compound; space group; case; theory; remark; result
TlTbCl4; C2/c; -; r2SCAN+rVV10; 4f moments left out; magnetic moment per atom 0.0 μB per atom
Mo2SbAs3O12; Pm; -; derived from AMSET without the carriers' screening of phonons (r2SCAN's bands fitted to HSE06's, with spin-orbit coupling), and from the phonons' Boltzmann equation (r2SCAN); -; ZT_max (n-type, T = 900 K, κph scaled from 300 K) 0.136
Pd4Gd3Si4; Immm; -; r2SCAN, with independent particles; -; "optical constant k of the film at 193 nm 1.84; optical constant n of the film at a wavelength of 193 nm 1.60; absorber thickness for OD = 3 at λ = 193 nm 59 nm"
Al3Mn; Pm-3m; (111) surface; DFT-r2SCAN; -; surface energy γ 1.0 J m-2